Simulation summary

We ran HSE06 ΔSCF on r2SCAN geometries on a Zn atom (neighbours O at 1.92, 1.94, 2.01 and 2.05 Å; nearest metal Zn at 2.90 Å) in non-crystalline In–Ga–Zn oxide with [In]:[Ga]:[Zn] = 1:1:4 (melt-quench model no. 5, without defects) (remark: not checked against measurements; a learned potential made the glass) and found that its Zn 2p BE shift vs. mean Zn BE of the defect-free film is -0.07 eV.